When an O atom (neighbours Zn at 2.00 Å (which has 4 O), In at 2.12 Å (6 O), In at 2.13 Å (3 O), In at 2.25 Å (6 O); 3.93 Å from the defect) at an O vacancy holding one H (charge 0; as H on metal; the missing O was bonded to 2 In and 1 Zn; nearest metals Zn at 1.9 Å, In at 2.1 Å, In at 2.9 Å, In at 3.2 Å and In at 3.4 Å) in amorphous In-Zn oxide (In:Zn = 1:1) is calculated with LAK on r²SCAN geometries (remark: not checked against measurements; a learned potential made the glass; it may ionize in a larger cell; this form is never the stable one in HSE06), the isotropic component of the ¹⁷O hyperfine tensor is -47.7 MHz, the smallest-magnitude principal value of the ¹⁷O hyperfine tensor is -39.1 MHz, the principal ¹⁷O hyperfine coupling constant of intermediate magnitude is -39.2 MHz and the ¹⁷O HFC tensor principal value of greatest magnitude is -64.7 MHz.
When Si₂H₆(ads) → SiH₃SiH₂(ads) + H(ads) on Mo(110) at an I precoverage of 6.2 nm⁻² (surface cell area 1.12 nm²) is calculated with RPBE//rev-vdW-DF2 (remark: any barrier to entering the layer is left out; the saddle is mainly another motion than the bond's breaking; a reactant or product has no intact minimum), the E_TS − E(gas-phase reactant) is 0.89 eV.
When Y-for-Hf substitution in a monoclinic HfO₂(010) stack with Mo(110) electrodes on both sides (distance to the outermost electrode plane 2.6 Å, interface 1, neighbours: 1 Mo, 5 O, sheet density 9.4×10¹³ cm⁻²) is calculated with HSE06 (remark: one site in one model; only its sign was checked against measurements), the change in n-type Schottky barrier height, ΔSBH_n (positive with rising EWF) is 0.10 eV.
We ran TASK on Ga on Hf's site near the interface of amorphous HfO2 on amorphous InGa3Zn2O8 (0.8 Å into the amorphous HfO2 from interface 2, at a site bonded to 6 O) (remark: one site in one model; involves a charge at which the stack's own anions bond to each other; the same calculation in HSE06 missed its lab check) and found that its +1/-1 trap level above the valence band edge of amorphous InGa₃Zn₂O₈ is 0.19 eV.
We ran r2SCAN on an O atom (bonded to 3 In and 1 Zn; 3.35 Å from the defect) at an O vacancy (charge 0; the missing O was bonded to 1 In and 2 Ga; nearest metals Ga at 1.5 Å, In at 1.9 Å, Ga at 2.2 Å, Ga at 3.4 Å and Ga at 3.5 Å) in amorphous In-Ga-Zn oxide (In:Ga:Zn = 3:2:1) (remark: such values missed their lab check; a learned potential made the glass) and found that its ¹⁷O quadrupolar coupling constant C_Q is -2.20 MHz and its EFG asymmetry parameter η is 0.31.
When wet-chemical oxidation of the Ge-Ge bond in the germanium model cluster GeH(GeH₃)(OH)-GeH₃ by aqueous H₂O₂ containing F⁻ (3 extra waters included explicitly, relative to the preassociated etchant at 1 M, single-step oxidation path) is calculated with ωB97M-V/SMD//B3LYP-D4 (remark: this method missed its lab check), the reactant-complex free energy at 25 °C, referenced to the free reactants is 19.5 kJ mol⁻¹, the Gibbs energy of the transition state relative to the separated reactants (2 Ge-O bonds form, Ge-Ge breaks, O-O breaks and 3 H transfers, 25 °C) is 148.9 kJ mol⁻¹ and the relative Gibbs energy of the post-reaction complex (25 °C, separated reactants as zero) is -351.8 kJ mol⁻¹.
When an O atom (bonded to 2 Ga and 1 Zn at 1.85 to 1.94 Å) in amorphous In-Ga-Zn-O (In:Ga:Zn = 1:3:2) (defect-free, melt-quenched sample 6) is calculated with HSE06 on r²SCAN geometries (remark: such values missed their lab check; a learned potential made the glass; the sign means little, as η is near 1), the ¹⁷O quadrupolar coupling constant C_Q is 6.01 MHz.
When the reaction Al-O + H2 → Al-H + H-O of one molecule with one Al-O bond in amorphous LaAlO3 (at one 1.78 Å bond picked for a low transition state, with the attacked Al bonded to 4 O, and the leaving O to 3 Al and 1 La at angles of 91°, 92° and 175° to the bond) is calculated with transition-state theory on r²SCAN+rVV10 (remark: not checked against measurements; a learned potential made the glass; may be several orders of magnitude too high; the search is unsure in glasses with a metal; the attacked bond doesn't fully break; no tunnelling or back reaction), the log10 of the first-order rate constant in s⁻¹ at 25 °C for a molecule adjacent to the bond is -3.1 and the base-10 logarithm of the per-bond reaction rate in s⁻¹ under equilibrium with the gas phase (p = 1 bar, T = 25 °C) is -9.3.
We ran rev-vdW-DF2 on SiH₂I on Ru/Si-terminated RuSi(110) (CsCl type) with 12.3 O/nm² precoverage (surface cell area 0.97 nm²) (remark: the surface itself rearranges; the layer rearranges into a lower form than its reference; an adsorbed state may be short-lived; the layer has a lower arrangement that the search missed; the search may have missed a lower arrangement of the layer; may include a further rebuilding of the surface) and found that its shortest adsorbate-to-substrate Si–Ru bond distance is 2.50 angstrom, its r_max(Si–H), adsorbate-internal bonds is 1.50 angstrom and its intramolecular Si–I bond length of the adsorbed species is 2.51 angstrom.
We ran RPBE//rev-vdW-DF2 on the reaction NiCp(NO)* → Ni(cyclo[CCHCHCHCH])(NO)* + H* on Ni-terminated δ-Ni2Si(100) (axes b < a < c) precovered with 15.3 Si per nm² (surface cell area 1.05 nm²) (remark: the surface itself rearranges; an adsorbed state may be short-lived; a lower path, on which other bonds change too, may exist) and found that its E_a,rev (from separately adsorbed products) is 2.59 eV.
When interstitial molecular O₂ in amorphous indium zinc oxide (In:Zn = 1:2) (averaged over sites neighbouring voids) is calculated with HSE06 (remark: a learned potential made the glass; not checked against measurements, and a related check on crystals missed), the transition level (0/2−) below E_c is 0.63 eV and the acceptor level (0/−) below E_c is 0.89 eV.
We ran HSE06 on Ag on Mg's site in Mg3CdTe4 [P-43m] (an ordered alloy) (remark: spin-orbit coupling matters here, and is left out; less sure for a partly filled d or f shell; the host's gap may be too narrow) and found that its donor level (+/0) above E_v is 0.13 eV, its donor level (+/0) below E_c is 2.62 eV, its acceptor level (0/−) above E_v is 0.55 eV and its acceptor level (0/−) below E_c is 2.20 eV.